First-principles data

Formula, Symmetry, System, Functional, Remark, Result
amorphous gallium-zinc oxide (1:1 Ga:Zn), -, "O atom (bonded to 1 Ga and 3 Zn; 2.81 Å from the defect) at an O vacancy with one H 4.0 Å away (charge -1; as H on metal; the missing O was bonded to 2 Ga and 2 Zn; the metals nearest to the vacant site are Ga at 1.3 Å, Zn at 1.8 Å, Zn at 2.1 Å, Zn at 3.2 Å and Zn at 3.4 Å)", r2SCAN meta-GGA, such values missed their lab check; a learned potential made the glass; metals trap two of the electrons, C_Q (e²qQ/h) of ¹⁷O 2.57 MHz; EFG asymmetry parameter η 0.37
hexagonal La2O3, P-3m1, "Si_{La}–N_{O} center, charge -2, on the O site with 6 La at 2.73 Å, atom: N with 1 Si at 1.81 Å and 5 La at 2.55 to 2.90 Å, part of the defect", PBEsol ΔSCF on r2SCAN geometries, such values missed their lab check, ΔEB(N 1s) relative to N_O (q = -1) 0.36 eV
bixbyite In2O3, Ia-3, "Si on In's site next to Zn on In's site, charge 0, on the In site with 6 O at 2.13 to 2.23 Å, atom: Zn with 5 O at 2.02 to 2.19 Å, part of the defect", r2SCAN meta-GGA, -, Zn Bader charge q (ground state) 1.34 e
Ge-I, -, "H_{i}–Si_{Ge} center, at the measured lattice, charge 0, spin 1/2, about C3v symmetry, nucleus: Ge with 4 Ge at 2.44 to 2.45 Å, 7.66 Å from the atom with the most spin, mean of 3 alike", r2SCAN on HSE06 geometries, this charge is never the stable one; probably depends on the cell's size; the isotropic part lacks core polarization, isotropic ⁷³Ge hyperfine constant -8.75 MHz; ⁷³Ge axial hyperfine parameter b (defined by A∥ = a + 2b) -0.16 MHz
reaction Ru(CH3)Cp(CO)2* → Ru(cyclo[CCHCHCHCH])(CH3)(CO)2* + H* on Ru(0001) precovered with 10.1 H per nm², -, lateral cell area: 1.59 nm², harmonic transition-state theory on r2SCAN+rVV10//rev-vdW-DF2, "the same calculation in rev-vdW-DF2 missed its lab check on clean surfaces' barriers; the search may have missed a lower arrangement of the layer; may be too fast, as any rise to the separated fragments isn't counted", log10 of the forward rate constant in s⁻¹ at 200 °C 9.7; log10 of the forward rate constant in s⁻¹ at 300 °C 10.3; log10 of the forward rate constant in s⁻¹ at 400 °C 10.7; decadic logarithm of the reactive sticking coefficient at 300 °C in the absence of blocking by the layer 0.0
adsorbate-free Pt(111) surface, -, "ordered monolayer of the thiol C11H25NS (R-SH → RS* + ½ H2, R = 11-aminoundecyl), areal density 5 nm⁻², 1-molecule supercell", optB88-vdW on rev-vdW-DF2 geometries, not checked against measurements; noisy by about 0.05 eV, φ (uncoated substrate) 5.99 eV
"Sb/WC(0001) (W-terminated, clean), single adatom", -, "adsorption only, no surface reaction", r2SCAN+rVV10, this method missed its lab check, "−E_ads, relative to the free atom (positive for stable adsorption) 4.64 eV"
ZB GaN containing 4.17% beryllium and 4.17% silicon (cation basis), -, "no applied stress, one SQS realization with cell contents Ga44Be2Si2N48", GGA-PBEsol, not checked against measurements, a-axis length 4.464 angstrom